compound & functional & interfacial cleavage energy [J/m^2] & adhesion work (no more than twice the surface energy of the metal) [J/m^2] & contact angle [°] & equilibrium interfacial distance d0 [Å] \\
\hline
Ta2C(01−12) covered by Sr(111) & r2SCAN+rVV10 & 1.90 & 0.86 & 0 & 2.35 \\